Relaxed structures from a DFT study of these cases:
- an O vacancy with added N near the interface of Al2O3 on cation-terminated In0.5Ga0.5As(001)
- an O vacancy near the interface of Al2O3 on cation-terminated In0.5Ga0.5As(001)

They can include metastable forms and reference structures, such as a clean host or a free molecule. Learned potentials proposed many of the starting structures, and made any amorphous part.

A periodic cell (Al58As48Ga28H2In28NO97, charge +1), relaxed in HSE06:
262
Lattice="11.849 0 0 0 11.7451 0 0.4268 0.5867 31.418" pbc="T T T"
In 6.522 5.623 0.049
In 0.504 0.068 0.122
Ga 9.076 3.104 0.081
O 7.898 10.59 0.119
Ga 2.687 3.276 0.243
In 11.417 6.604 0.306
In 6.15 0.035 0.453
Ga 2.939 9.149 0.872
Ga 8.975 9.26 0.855
As 4.405 4.705 1.521
As 10.265 4.675 1.649
As 7.654 1.786 1.661
As 1.704 1.656 1.842
As 7.544 7.45 1.763
As 1.558 7.454 1.836
As 10.565 10.745 1.902
As 4.458 10.607 2.019
In 0.059 3.201 3.131
In 5.944 3.242 3.095
Ga 9.038 0.349 3.236
Ga 3.119 6.057 3.194
Ga 8.906 6.047 3.25
In 6.021 8.943 3.311
In 0.101 9.089 3.344
Ga 3.034 0.325 3.408
As 1.703 4.61 4.637
As 7.655 10.521 4.638
As 4.487 1.776 4.731
As 10.336 1.817 4.721
As 7.539 4.608 4.698
As 10.319 7.54 4.686
As 4.358 7.562 4.737
As 1.705 10.528 4.802
In 6.054 0.221 6.15
In 0.118 6.097 6.129
Ga 8.977 9.047 6.143
In 11.911 0.29 6.176
Ga 3.055 3.194 6.17
Ga 8.945 3.208 6.191
In 6.002 6.114 6.182
Ga 3.047 9.054 6.237
As 1.685 1.733 7.644
As 7.614 1.706 7.644
As 4.409 4.652 7.644
As 10.349 4.663 7.628
As 1.667 7.572 7.648
As 7.596 7.61 7.634
As 4.438 10.531 7.649
As 10.336 10.513 7.612
Ga 8.975 0.22 9.089
Ga 3.049 0.25 9.104
In 6.019 3.188 9.098
In 11.919 3.18 9.118
Ga 3.049 6.114 9.098
Ga 8.998 6.149 9.082
In 5.991 9.049 9.137
In 11.915 9.05 9.099
As 7.619 4.693 10.539
As 4.435 1.716 10.558
As 10.347 1.662 10.568
As 1.664 4.683 10.56
As 4.395 7.556 10.598
As 10.354 7.583 10.603
As 1.656 10.517 10.564
As 7.607 10.516 10.573
In 6.045 0.27 12.038
Ga 3.052 3.21 11.964
Ga 8.976 3.184 11.957
Ga 2.981 9.017 12.026
Ga 8.951 9.038 12.041
In 6.063 6.151 12.067
In 11.985 6.153 12.094
In 11.911 11.935 12.088
As 1.724 1.725 13.413
As 10.405 4.564 13.442
As 4.424 10.459 13.393
As 7.602 1.815 13.479
As 4.427 4.658 13.455
As 7.634 7.611 13.594
As 10.245 10.495 13.558
As 1.63 7.652 13.669
Ga 3.074 11.936 14.781
In 12.021 3.145 14.947
Ga 8.958 5.905 14.877
Ga 8.957 0.369 14.954
In 5.866 3.111 14.98
Ga 3.182 6.168 14.957
In 6.009 9.169 15.006
In 11.656 8.989 15.18
As 1.895 4.576 16.328
As 1.533 10.682 16.251
As 4.476 1.403 16.393
As 10.499 1.638 16.417
As 7.548 4.548 16.374
As 7.327 10.968 16.416
As 4.613 7.581 16.56
As 10.138 7.196 16.656
Ga 2.799 9.008 17.406
Ga 3.002 2.785 17.657
Ga 9.084 3.136 17.692
In 6.951 6.696 17.724
N 8.752 7.832 17.701
In 0.393 5.978 17.849
Ga 8.76 9.714 17.836
In 12.028 11.996 18.128
O 1.497 7.798 18.166
O 10.406 10.385 18.368
In 6.095 0.571 18.503
O 1.509 2.166 18.636
H 9.907 4.088 18.645
O 8.101 1.88 18.671
O 4.323 3.345 18.882
O 2.558 9.932 19.155
O 8.123 10.528 19.501
O 4.028 0.793 19.566
Al 4.898 4.852 19.609
O 3.572 5.94 19.616
O 0.659 4.852 19.733
O 6.265 6.069 19.686
Al 1.501 8.562 19.702
O 5.387 10.308 19.928
Al 1.155 3.142 20.033
Al 9.9 10.866 20.019
Al 3.746 10.885 20.125
O 11.644 11.544 20.208
Al 8.25 1.76 20.393
Al 4.343 2.312 20.509
O 11.958 7.519 20.51
O 6.521 1.407 20.613
Al 6.913 10.086 20.698
O 11.503 2.548 20.799
O 5.423 3.819 20.986
O 9.431 0.604 21.126
O 2.678 3.172 21.101
Al 0.448 5.831 21.146
Al 3.287 6.755 21.051
O 2.512 8.297 21.085
O 8.652 3.297 21.305
Al 6.299 6.822 21.311
O 7.185 8.387 21.318
O 9.735 9.589 21.287
Al 11.476 0.864 21.655
Al 11.018 8.486 21.656
O 3.095 10.76 21.843
Al 10.393 3.418 21.897
Al 6.952 3.839 21.884
O 2.07 5.783 21.992
O 4.404 1.298 22.105
O 10.992 5.1 22.144
O 4.687 6.925 22.056
O 7.227 11.172 22.088
O 7.056 5.562 22.336
Al 6.114 0.871 22.376
O 1.28 1.074 22.389
Al 2.806 4.19 22.552
O 9.932 7.458 22.562
Al 8.498 8.555 22.559
O 0.447 9.21 22.569
Al 2.266 9.329 22.551
Al 2.937 0.56 22.767
Al 9.024 11.417 22.821
O 6.726 2.535 23.019
O 10.903 11.491 23.032
O 10.97 2.417 23.247
O 4.163 4.753 23.535
Al 10.302 6.072 23.571
O 1.472 3.827 23.668
O 2.978 8.157 23.7
O 8.793 9.878 23.722
Al 1.009 2.109 23.828
Al 3.87 6.601 23.79
O 8.838 1.09 23.886
O 7.642 7.7 23.903
Al 11.9 10.355 23.922
Al 7.261 6.015 24.069
O 8.967 5.182 24.244
O 1.852 10.363 24.192
O 6.162 0.472 24.289
O 2.801 1.419 24.324
Al 7.329 1.764 24.462
O 11.786 6.421 24.474
Al 1.169 5.177 24.82
O 5.334 6.759 24.751
Al 10.271 1.681 24.899
O 6.771 4.694 25.127
Al 8.254 8.93 25.148
O 12.061 1.405 25.209
Al 4.993 4.694 25.204
O 2.71 5.89 25.22
Al 2.465 9.006 25.173
O 11.093 9.587 25.28
O 6.408 9.556 25.377
O 9.544 7.561 25.571
Al 8.54 4.121 25.705
O 10.26 3.367 25.802
Al 11.446 7.816 25.782
Al 6.088 11.252 25.788
Al 3.708 1.495 25.862
O 7.872 2.48 25.918
O 4.604 3.073 25.92
Al 5.461 8.164 25.904
O 9.751 0.493 26.256
O 1.306 8.297 26.258
O 3.795 8.723 26.264
O 1.049 4.325 26.355
O 4.58 11.818 26.461
O 8.639 9.691 26.721
Al 10.312 10.523 26.737
Al 0.75 1.05 26.828
O 4.546 5.372 26.901
O 2.402 1.498 27.092
Al 11.425 3.662 27.129
Al 2.658 5.087 27.059
Al 9.411 6.641 27.076
O 11.176 6.552 27.081
O 6.609 7.457 27.079
O 12.114 11.186 27.094
O 8.678 5.065 27.222
O 6.955 12.046 27.161
Al 8.457 1.287 27.34
Al 2.656 8.072 27.649
Al 4.874 3.67 27.714
O 11.557 2.05 27.864
O 1.952 6.434 27.999
Al 5.616 6.341 28.149
Al 7.664 8.831 28.06
O 3.134 3.794 28.21
O 10.875 9.425 28.204
Al 5.458 12.108 28.334
O 4.932 2.081 28.398
O 8.635 2.687 28.439
O 6.091 9.683 28.442
O 6.241 4.633 28.481
Al 12.143 6.185 28.486
O 4.199 7.535 28.461
O 8.898 7.461 28.48
Al 0.421 10.376 28.624
Al 3.103 1.938 28.742
Al 7.971 4.241 28.72
O 11.758 4.478 28.714
O 2.019 9.515 28.696
O 9.281 12.085 28.81
O 3.754 11.89 29.105
Al 10.688 1.303 29.258
Al 10.03 8.469 29.47
Al 5.239 8.557 29.457
O 8.494 9.526 29.5
O 11.482 7.188 29.698
O 6.242 7.116 29.754
Al 3.081 10.476 29.771
Al 8.117 11.179 29.782
O 11.814 11.7 29.751
O 6.553 12.03 29.81
O 1.72 2.085 29.883
Al 0.649 3.493 30.039
O 8.315 4.738 30.43
O 10.886 2.631 30.538
O 4.224 9.381 30.595
H 4.132 3.184 30.676
O 1.516 4.6 31.062
O 10.457 8.789 31.19
O 2.196 10.777 31.248

A periodic cell (Al58As48Ga28H2In28NO97, net moment 1 μB), relaxed in HSE06:
262
Lattice="11.849 0 0 0 11.7451 0 0.4268 0.5867 31.418" pbc="T T T"
In 6.512 5.663 0.019
In 0.535 0.091 0.109
Ga 9.073 3.134 0.058
O 7.876 10.566 0.136
Ga 2.679 3.323 0.248
In 11.408 6.605 0.268
In 6.147 0.039 0.467
Ga 2.95 9.143 0.853
Ga 8.976 9.258 0.863
As 4.406 4.746 1.522
As 7.655 1.807 1.646
As 10.258 4.698 1.646
As 1.708 1.684 1.845
As 1.548 7.463 1.818
As 7.533 7.462 1.77
As 10.569 10.766 1.882
As 4.446 10.616 2.02
In 0.054 3.226 3.126
In 5.947 3.27 3.08
Ga 9.041 0.369 3.221
Ga 3.111 6.085 3.192
Ga 8.904 6.068 3.249
In 6.018 8.965 3.314
In 0.106 9.111 3.324
Ga 3.031 0.347 3.407
As 1.696 4.641 4.637
As 7.655 10.55 4.633
As 4.488 1.806 4.721
As 10.327 1.842 4.717
As 7.534 4.632 4.698
As 4.347 7.591 4.741
As 10.32 7.572 4.676
As 1.697 10.552 4.798
In 6.057 0.257 6.145
In 0.114 6.135 6.13
Ga 8.982 9.079 6.138
In 11.904 0.317 6.171
Ga 3.054 3.223 6.162
Ga 8.938 3.234 6.195
In 5.995 6.142 6.18
Ga 3.042 9.088 6.241
As 1.679 1.765 7.633
As 4.401 4.68 7.643
As 10.344 4.696 7.624
As 7.601 7.636 7.622
As 4.438 10.572 7.644
As 10.324 10.556 7.618
As 7.601 1.742 7.655
As 1.656 7.614 7.656
Ga 3.044 0.291 9.099
Ga 8.972 0.27 9.109
In 6.001 3.222 9.118
In 11.922 3.218 9.113
Ga 3.044 6.149 9.097
Ga 8.986 6.172 9.089
In 6.017 9.099 9.118
In 11.902 9.097 9.112
As 10.343 1.728 10.581
As 4.4 1.761 10.579
As 1.658 4.718 10.561
As 7.618 4.705 10.56
As 4.436 7.588 10.554
As 10.328 7.623 10.596
As 1.651 10.578 10.561
As 7.6 10.57 10.588
Ga 8.979 3.224 12.026
Ga 3.023 3.257 12.009
Ga 3.022 9.053 11.951
In 6.035 0.335 12.052
In 11.922 0.279 12.099
In 6.065 6.181 12.072
In 11.943 6.17 12.079
Ga 8.941 9.083 12.059
As 4.384 10.529 13.362
As 7.603 1.822 13.542
As 1.636 1.86 13.503
As 4.44 4.687 13.477
As 10.327 4.691 13.51
As 1.7 7.66 13.522
As 10.301 10.521 13.53
As 7.62 7.638 13.601
Ga 3.044 0.282 14.756
Ga 3.107 6.167 14.927
In 5.938 9.168 14.938
Ga 8.947 0.281 14.972
In 5.974 3.267 15.048
In 11.829 8.986 15.024
In 11.872 3.284 15.073
Ga 9.052 6.144 15.07
As 1.545 10.745 16.203
As 4.526 1.468 16.304
As 1.825 4.679 16.417
As 7.439 10.679 16.441
As 10.294 1.712 16.467
As 4.471 7.626 16.473
As 7.608 4.685 16.556
As 10.563 7.348 16.616
Ga 9.18 9.136 17.546
Ga 2.857 9.172 17.458
Ga 3.005 2.805 17.592
In 6.589 6.734 17.847
In 11.988 0.403 17.963
Ga 8.806 2.929 17.99
In 6.079 0.412 18.27
O 1.445 8.192 18.263
O 10.019 10.577 18.328
In 1.078 6.139 18.434
O 1.551 2.03 18.515
N 7.679 8.431 18.462
O 7.812 1.544 18.916
O 4.213 3.379 18.907
H 9.57 3.732 19.082
O 2.847 10.144 19.15
O 3.114 6.08 19.51
O 4.424 0.774 19.639
Al 4.414 4.912 19.699
O 5.874 5.93 19.702
Al 1.362 9.205 19.692
O 0.737 4.497 19.768
O 5.769 10.304 19.817
Al 1.17 2.826 20.031
Al 7.217 9.307 20.027
O 11.88 11.687 20.003
Al 10.273 10.654 20.051
O 11.504 9.309 20.248
Al 4.1 10.871 20.206
O 12.051 6.848 20.546
Al 4.389 2.352 20.573
Al 8.052 1.515 20.703
O 8.816 9.714 20.845
O 6.313 2.373 20.927
O 11.509 2.448 20.878
O 9.636 0.492 21.026
O 2.289 8.436 21.007
O 2.563 2.828 21.113
Al 2.94 6.835 21.063
O 4.568 4.136 21.293
Al 0.479 5.328 21.274
Al 6.041 6.595 21.346
O 6.994 8.065 21.284
O 8.662 3.083 21.532
Al 11.353 8.118 21.498
Al 11.522 0.761 21.588
O 3.274 10.69 21.865
O 7.385 12.052 21.911
Al 10.37 3.24 22.002
Al 6.963 3.681 21.978
O 4.428 6.85 21.989
O 2.087 5.609 22.054
O 4.359 1.301 22.197
O 10.912 4.916 22.249
Al 3.077 4.054 22.422
O 6.903 5.418 22.354
O 9.926 7.514 22.361
Al 8.406 8.551 22.357
O 1.268 0.883 22.468
Al 6.027 1.174 22.624
Al 2.275 9.308 22.558
Al 9.006 11.51 22.709
Al 2.939 0.447 22.832
O 0.466 8.906 22.752
O 10.902 11.277 22.845
O 11.041 2.311 23.33
O 6.642 2.715 23.407
Al 10.232 6.112 23.491
O 8.636 9.935 23.507
O 1.605 3.728 23.612
O 4.178 4.702 23.725
O 3.002 8.135 23.673
Al 1.048 2.05 23.827
Al 3.836 6.527 23.819
O 7.702 7.689 23.808
Al 11.878 10.232 23.85
O 8.932 1.079 23.963
Al 7.188 6.039 24.063
O 1.859 10.357 24.124
O 8.921 5.213 24.218
O 6.22 0.464 24.374
O 2.839 1.31 24.389
O 11.754 6.376 24.399
Al 7.435 1.715 24.601
O 5.38 6.847 24.634
Al 1.19 5.118 24.695
Al 10.335 1.701 24.973
Al 8.278 8.961 25.009
Al 2.466 8.985 25.123
Al 5.072 4.526 25.233
O 2.634 5.963 25.213
O 12.112 1.41 25.264
O 6.805 4.78 25.252
O 6.428 9.566 25.338
O 11.056 9.599 25.258
O 9.561 7.569 25.488
Al 8.549 4.167 25.699
Al 11.462 7.786 25.686
O 10.276 3.395 25.806
Al 5.464 8.179 25.828
Al 3.727 1.432 25.912
Al 6.132 11.229 25.863
O 7.918 2.515 26.024
O 4.679 2.966 25.999
O 1.292 8.326 26.217
O 3.796 8.732 26.227
O 9.784 0.523 26.337
O 1.062 4.318 26.29
O 8.642 9.704 26.629
O 4.623 11.787 26.553
Al 10.327 10.525 26.714
O 4.542 5.344 26.841
Al 0.78 1.045 26.869
Al 2.642 5.107 26.991
O 11.18 6.584 27.035
Al 9.418 6.674 27.012
O 6.587 7.479 27.041
O 2.432 1.475 27.145
Al 11.464 3.677 27.103
O 12.14 11.177 27.09
O 8.718 5.089 27.232
O 6.994 12.069 27.213
Al 8.487 1.327 27.414
Al 2.653 8.083 27.603
Al 4.867 3.667 27.749
O 11.588 2.075 27.887
O 1.951 6.451 27.963
Al 7.655 8.862 27.98
Al 5.609 6.35 28.09
O 3.121 3.815 28.192
O 10.851 9.47 28.215
Al 12.14 6.219 28.439
O 4.194 7.537 28.424
O 8.892 7.5 28.409
O 6.072 9.71 28.389
Al 5.451 12.114 28.364
O 4.937 2.101 28.495
O 8.674 2.724 28.526
O 6.244 4.655 28.469
Al 0.419 10.387 28.624
Al 7.986 4.285 28.712
O 11.788 4.507 28.686
O 2.013 9.513 28.688
Al 3.111 1.955 28.776
O 9.282 12.126 28.887
O 3.747 11.902 29.148
Al 10.698 1.344 29.275
Al 9.999 8.487 29.439
Al 5.237 8.568 29.405
O 8.462 9.541 29.453
O 6.239 7.133 29.718
O 11.465 7.203 29.666
O 11.837 11.732 29.747
Al 3.073 10.469 29.763
Al 8.109 11.184 29.796
O 6.54 12.017 29.84
O 1.736 2.126 29.92
Al 0.661 3.538 30.026
O 8.314 4.793 30.431
O 10.906 2.678 30.549
O 4.23 9.376 30.573
H 4.134 3.25 30.683
O 1.508 4.647 31.07
O 10.423 8.783 31.17
O 2.189 10.765 31.247

A periodic cell (Al58As48Ga28H2In28NO97, charge -1), relaxed in HSE06:
262
Lattice="11.849 0 0 0 11.7451 0 0.4268 0.5867 31.418" pbc="T T T"
In 6.515 5.656 0.017
In 0.536 0.087 0.109
Ga 9.077 3.128 0.052
O 7.878 10.565 0.132
Ga 2.683 3.32 0.244
In 11.414 6.6 0.268
In 6.151 0.04 0.463
Ga 2.953 9.143 0.854
Ga 8.978 9.256 0.857
As 4.408 4.745 1.519
As 7.657 1.808 1.641
As 10.259 4.695 1.641
As 1.71 1.684 1.84
As 1.551 7.463 1.817
As 7.535 7.461 1.765
As 10.569 10.765 1.877
As 4.449 10.619 2.016
In 0.058 3.227 3.125
In 5.952 3.272 3.08
Ga 9.044 0.372 3.217
Ga 3.116 6.088 3.191
Ga 8.908 6.07 3.246
In 6.023 8.968 3.312
In 0.109 9.114 3.323
Ga 3.035 0.35 3.405
As 1.7 4.644 4.631
As 7.658 10.557 4.626
As 4.492 1.808 4.716
As 10.33 1.844 4.712
As 7.538 4.636 4.694
As 4.352 7.595 4.736
As 10.325 7.575 4.671
As 1.701 10.556 4.794
In 6.063 0.262 6.147
In 0.12 6.14 6.13
Ga 8.987 9.088 6.134
In 11.909 0.321 6.173
Ga 3.059 3.229 6.16
Ga 8.944 3.239 6.195
In 6.001 6.147 6.181
Ga 3.047 9.094 6.241
As 1.685 1.773 7.624
As 4.407 4.684 7.638
As 10.35 4.703 7.617
As 7.604 7.652 7.61
As 4.444 10.576 7.639
As 10.329 10.561 7.614
As 7.606 1.748 7.651
As 1.663 7.62 7.652
Ga 3.051 0.302 9.097
Ga 8.977 0.276 9.112
In 6.007 3.229 9.122
In 11.93 3.228 9.113
Ga 3.053 6.157 9.1
Ga 8.994 6.192 9.079
In 6.023 9.106 9.124
In 11.91 9.106 9.117
As 7.621 4.735 10.535
As 10.351 1.737 10.57
As 4.405 1.767 10.575
As 1.665 4.727 10.556
As 4.444 7.593 10.556
As 10.336 7.63 10.59
As 1.663 10.588 10.552
As 7.607 10.577 10.587
Ga 3.031 3.267 12.015
Ga 8.986 3.26 11.996
Ga 3.033 9.066 11.958
In 6.033 0.335 12.06
In 11.929 0.283 12.097
In 6.079 6.192 12.089
In 11.956 6.184 12.086
Ga 8.95 9.088 12.069
As 4.399 10.521 13.376
As 1.645 1.862 13.494
As 7.597 1.882 13.483
As 4.441 4.702 13.479
As 10.341 4.696 13.497
As 1.705 7.679 13.519
As 10.305 10.541 13.521
As 7.634 7.645 13.611
Ga 3.048 0.281 14.758
Ga 8.923 0.353 14.904
Ga 3.136 6.209 14.941
In 11.817 8.988 15.036
In 5.971 9.189 14.986
In 5.961 3.261 15.053
In 11.897 3.304 15.073
Ga 9.075 6.137 15.085
As 1.555 10.732 16.205
As 4.527 1.45 16.311
As 10.304 1.725 16.428
As 1.853 4.689 16.408
As 7.544 10.728 16.36
As 7.608 4.669 16.546
As 4.519 7.608 16.505
As 10.545 7.374 16.63
Ga 2.876 9.147 17.451
Ga 9.078 9.163 17.546
Ga 2.998 2.789 17.582
In 11.933 0.357 17.943
In 6.709 6.725 17.915
Ga 8.81 2.917 17.968
In 6.127 0.34 18.24
O 1.451 8.184 18.259
O 10.037 10.57 18.337
In 1.001 6.145 18.389
O 1.533 2.017 18.489
N 7.759 8.329 18.574
O 7.821 1.537 18.909
O 4.208 3.366 18.901
H 9.58 3.712 19.063
O 2.867 10.12 19.149
O 3.105 6.056 19.501
O 4.445 0.753 19.624
O 0.715 4.49 19.739
Al 4.412 4.901 19.691
O 5.877 5.905 19.727
Al 1.373 9.196 19.686
O 5.797 10.29 19.815
Al 1.159 2.818 20.001
Al 7.239 9.246 20.023
O 11.883 11.682 19.998
Al 10.275 10.635 20.056
Al 4.126 10.853 20.193
O 11.521 9.307 20.258
Al 4.386 2.334 20.544
O 12.032 6.837 20.54
Al 8.054 1.509 20.693
O 6.312 2.358 20.924
O 11.511 2.443 20.878
O 8.826 9.727 20.903
O 9.64 0.498 21.026
Al 2.93 6.814 21.045
O 2.286 8.417 21.007
O 2.55 2.819 21.091
Al 0.472 5.313 21.248
O 4.569 4.112 21.288
Al 6.036 6.599 21.353
O 6.96 8.086 21.358
O 8.654 3.084 21.528
Al 11.342 8.108 21.493
Al 11.522 0.75 21.573
O 3.278 10.676 21.861
O 7.387 12.052 21.911
Al 10.364 3.227 21.993
Al 6.946 3.681 21.962
O 2.075 5.589 22.044
O 4.412 6.83 21.988
O 4.351 1.298 22.186
O 10.913 4.902 22.241
Al 3.075 4.037 22.403
O 6.897 5.415 22.363
O 9.92 7.506 22.375
Al 8.398 8.552 22.38
O 1.264 0.871 22.466
Al 6.023 1.18 22.599
Al 2.275 9.293 22.552
Al 9.003 11.485 22.687
Al 2.939 0.437 22.817
O 0.463 8.882 22.757
O 10.903 11.263 22.836
O 11.038 2.312 23.333
O 6.638 2.716 23.399
Al 10.238 6.092 23.476
O 8.636 9.932 23.538
O 1.61 3.712 23.612
O 4.171 4.689 23.719
O 3.002 8.125 23.675
Al 1.042 2.039 23.816
Al 3.833 6.516 23.803
O 7.708 7.68 23.844
Al 11.875 10.216 23.842
O 8.937 1.06 23.955
Al 7.195 6.029 24.064
O 1.853 10.342 24.123
O 8.927 5.207 24.224
O 6.213 0.464 24.367
O 2.84 1.291 24.383
O 11.749 6.36 24.403
Al 7.44 1.707 24.577
O 5.373 6.832 24.635
Al 1.19 5.104 24.685
Al 10.333 1.69 24.963
Al 8.281 8.955 25.026
Al 2.461 8.973 25.12
Al 5.071 4.524 25.223
O 2.631 5.951 25.211
O 12.111 1.401 25.259
O 6.806 4.774 25.257
O 6.424 9.564 25.35
O 11.06 9.592 25.261
O 9.564 7.573 25.513
Al 8.549 4.157 25.697
Al 11.458 7.773 25.686
O 10.274 3.383 25.811
Al 5.463 8.17 25.82
Al 3.728 1.426 25.9
Al 6.131 11.232 25.852
O 7.918 2.501 26.009
O 4.674 2.964 25.996
O 1.29 8.314 26.22
O 3.793 8.723 26.227
O 9.787 0.514 26.337
O 1.062 4.308 26.286
O 8.641 9.703 26.644
O 4.625 11.786 26.554
Al 10.329 10.517 26.711
O 4.54 5.339 26.841
Al 0.781 1.038 26.86
Al 2.64 5.1 26.98
O 11.182 6.568 27.04
Al 9.421 6.663 27.021
O 6.582 7.476 27.045
O 2.433 1.467 27.139
Al 11.466 3.668 27.098
O 12.142 11.171 27.092
O 8.716 5.079 27.233
O 6.994 12.061 27.213
Al 8.486 1.32 27.403
Al 2.652 8.074 27.599
Al 4.864 3.663 27.742
O 11.593 2.067 27.886
O 1.954 6.441 27.964
Al 7.655 8.854 27.986
Al 5.604 6.344 28.088
O 3.117 3.807 28.187
O 10.855 9.462 28.216
Al 12.145 6.208 28.44
O 4.191 7.532 28.428
O 8.892 7.488 28.419
O 6.078 9.704 28.405
Al 5.453 12.113 28.357
O 4.937 2.098 28.494
O 8.661 2.714 28.52
O 6.239 4.65 28.469
Al 0.422 10.38 28.623
Al 7.98 4.277 28.708
O 11.789 4.497 28.685
O 2.015 9.505 28.689
Al 3.111 1.949 28.768
O 9.284 12.12 28.885
O 3.749 11.896 29.145
Al 10.703 1.332 29.27
Al 10.003 8.48 29.439
Al 5.237 8.56 29.409
O 8.467 9.534 29.459
O 6.236 7.124 29.72
O 11.471 7.195 29.666
O 11.84 11.723 29.748
Al 3.076 10.463 29.761
Al 8.108 11.178 29.79
O 6.541 12.017 29.837
O 1.739 2.118 29.917
Al 0.664 3.528 30.021
O 8.315 4.786 30.427
O 10.908 2.669 30.544
O 4.229 9.37 30.576
H 4.136 3.253 30.674
O 1.51 4.64 31.064
O 10.43 8.778 31.17
O 2.193 10.764 31.246
